Computed values

| formula | space group | system | method | remark | formation energy [eV atom⁻¹] |
|---|---|---|---|---|---|
| SrScAuSe3 | P21/m | - | MS1 | doubtful: it includes the strain energy of another functional's geometry | -1.47 |
| Sc4Ir3 | R-3m, No. 166 | - | PBEsol | - | -0.88 |
| Lu5BiSe4 | Immm, No. 71 | - | HSE06 | - | -1.54 |
| LaAg3Sb2 | P-3m1, No. 164 | - | SCAN | doubtful: it includes the strain energy of another functional's geometry | -0.49 |
| Rb2NbBr6 | C2/m, No. 12 | - | MS-B86bl | doubtful: it includes the strain energy of another functional's geometry | -1.28 |
| TaRh | P4/nmm, No. 129 | - | r2SCAN | - | -0.44 |
| Nb4CrB6 | Cmmm, No. 65 | - | RPA@PBEsol | doubtful: it includes the strain energy of another functional's geometry | -0.67 |
| Mg4Zn3O7 | R-3m, No. 166 | R-3m ordering, 29% unlike pairs | r2SCAN | - | -2.40 |
| Zr2BiN | P63/mmc, No. 194 | - | AM05 | doubtful: it includes the strain energy of another functional's geometry | -1.15 |
| H4Pb2CuO4Br2 | P4mm, No. 99 | - | SevenNet-l3i5 (machine-learned potential) | - | -0.98 |
| V3Te4 | C2/m, No. 12 | - | BEEF-vdW | doubtful: it includes the strain energy of another functional's geometry | -0.22 |
| Ga7AlTe8 | P3m1, No. 156 | - | LDA | doubtful: it includes the strain energy of another functional's geometry | -0.31 |